formula; space group; system; functional; remark; result
Lu2IrCo; P4/mmm; at 5 GPa; LAK; -; "density of states within about 0.2 eV of the Fermi energy 0.331 states/eV per atom; ⟨v_F⟩ 6.040 10⁵ m/s; spin polarization ratio near the Fermi energy 4.58 %; highest spin magnetic moment among all atomic sites 1.392 μ_B"
La3RuIn; Fmmm; -; PBEsol; -; density of states within about 0.2 eV of the Fermi energy 0.797 states/eV per atom
Sc4ZrFe5; P4/mmm, #123; under 2 GPa; r2SCAN+rVV10; doubtful: the cell's symmetry or starting geometry may have kept it from a lower structure; density of states within about 0.2 eV of the Fermi energy 1.238 states/eV per atom
Zr3PtNiMnAl3; P-6, #174; -; PBEsol; doubtful; density of states within about 0.2 eV of the Fermi energy 0.657 states/eV per atom